PET-OMAD-S+D3(BJ) (machine-learned potential) run on SbSe2 [C2/m, no. 12], (001) in-plane biaxial strain of +2% finished: E_strain = 5.660 meV atom⁻¹, half-trace of the in-plane stress tensor (compression negative) = 1.851 GPa
HSE12 run on Hf3Te2 [I4/mmm] finished: DOS within ~0.2 eV of E_F = 0.272 states/eV per atom
PBEsol run on Sc5PdSi4 [P4/mmm, no. 123] (remark: doubtful: the cell's symmetry or starting geometry may have kept it from a lower structure) finished: lattice parameter a = 3.461 Å, lattice parameter c = 14.48 Å
PET-OMAD-S (machine-learned potential) run on LaLuO3 (lanthanum lutetium oxide) [P3m1, no. 156], -1.5% strain applied along the [11-20] axis (remark: doubtful: it relaxed to a cell whose proportions differ from the given one's by over 8%) finished: volume = 14.0 A^3/atom
r2SCAN run on Al2TiO5 (aluminum titanate) [Pnnm, no. 58], at a pressure of 20 GPa finished: lattice parameter a = 7.506 Å, b lattice parameter = 7.904 Å, lattice parameter c = 5.661 Å, crystal density = 3.596 g cm⁻³, mean NN distance = 1.779 Å, minimum distance from Ti to its nearest neighbors = 1.753 Å [experimental value: Al2TiO5 (phase not stated) at ambient pressure: density 3.67 g/cm³ (298 K, orthorhombic)]
PBEsol run on Cr2TaNbC4 [P2/m, no. 10] finished: volume = 9.7 A^3/atom
r2SCAN run on NbTa3C2 [C2/m, no. 12], (001) in-plane biaxial strain of -1.5% finished: volume = 13.6 A^3/atom
HSE06 run on Cd4Sb2S [I4/mmm], on the lattice of Ca4Sb2S finished: DOS within ~0.2 eV of E_F = 0.393 states/eV per atom
r2SCAN run on Hf3Si [Pmmn], on the lattice of Ti3Si finished: DOS within ~0.2 eV of E_F = 0.454 states/eV per atom
PBEsol run on Cs2FeF6 [P-3m1, no. 164], ↑↓↑↓ spin stacking of (0001) planes finished: lattice parameter a = 6.072 Å, lattice parameter c = 5.019 Å, crystal density = 4.514 g cm⁻³, mean NN distance = 2.117 Å
r2SCAN+SOC run on HfRh4In2Si [P4/mmm, no. 123], (001) in-plane biaxial strain of -2% finished: DOS within ~0.2 eV of E_F = 0.400 states/eV per atom, half-trace of the in-plane stress tensor (compression negative) = -4.354 GPa
MS-B86bl run on CoPdNi2Si4 [Pm, no. 6], (001) in-plane biaxial strain of -1.5% finished: volume = 12.3 A^3/atom
r2SCAN+D3(BJ) run on C4Br2F6Te [C2/c, no. 15], at a pressure of 6 GPa finished: volume = 14.1 A^3/atom
HSE12 run on Zn3Hg5Se4Te4 [Cm, no. 8] finished: calculated minimum vertical band gap = 0.434 eV
PBEsol run on FeCoPt [Pnma] finished: DOS within ~0.4 eV of E_F = 1.171 states/eV per atom, spin polarization around the Fermi energy = -34.15 %, Hill shear modulus = 70.67 GPa, Young's modulus (Voigt–Reuss–Hill average) = 192.2 GPa, maximum local spin moment = 2.707 μ_B, Poisson's ratio ν_H in the Hill approximation = 0.360
r2SCAN run on Fe3Pd2Ni [Imma], -0.8% biaxial strain in the (001) plane finished: volume = 12.8 A^3/atom
PET-OMat-S (machine-learned potential) run on GdRhGa [Cmcm, no. 63] finished: enthalpy of formation = -0.79 eV per atom
WC run on CaMnO2 [P4/mmm], spins parallel finished: calculated bandgap = 0.00 eV
HSE06 run on Zn2Hg2SSe3 [P3m1, no. 156] finished: calculated minimum vertical band gap = 0.869 eV
r2SCAN+D3(BJ) run on C2H7N3O2 [P-1, no. 2], at a pressure of 2 GPa finished: min. optical phonon freq. at Γ (imag. as negative) = 85.62 cm^-1
EAM (force field) run on Pt5Cu3 [P4/mmm, no. 123] finished: min. optical phonon freq. at Γ (imag. as negative) = 45.94 cm^-1
AM05 run on Fe6PtNi2 [P-3m1, no. 164] finished: DOS within ~0.2 eV of E_F = 1.054 states/eV per atom, spin polarization around the Fermi energy = -65.06 %, maximum local spin moment = 2.636 μ_B
PET-OMat-S (machine-learned potential) run on LuNi2Si3 [I4/mmm, no. 139] finished: Hill shear modulus = 75.23 GPa, Young's modulus (Voigt–Reuss–Hill average) = 190.2 GPa, elastic constant C11 = 224.1 GPa, elastic constant C12 = 54.23 GPa, elastic constant C13 = 102.7 GPa, elastic constant C33 = 258.2 GPa
LDA run on MnFePdNi9 [P4mm, no. 99] finished: calculated bandgap = 0.00 eV